* Fe8TaTi3 (R3m): DFT (r2SCAN) (remark: metallic, and in good metals electrons carry most of the heat) K/G 1.60, longitudinal speed of sound 6.02 km s⁻¹, transverse elastic wave velocity v_t 3.51 km s⁻¹, mean sound speed 3.89 km s⁻¹, T_Debye 490 K, κ_ph,min 1.3 W/mK